Computed values

crystal, system, functional, remark, stable charge state at the VBM of 4H-SiC [e], stable defect charge in the n-type limit (E_F = E_CBM) of 4H-SiC [e]
aluminum in place of silicon close to where SiO2 meets the polar surfaces of the 4H polytype of SiC, "interface 2: SiO2 on C-face 4H-SiC(000-1), depth in SiC: 1.4 Å, nearest neighbors of site: 4 C", TASK, one site in one model; shallow levels aren't counted, 0.00, -1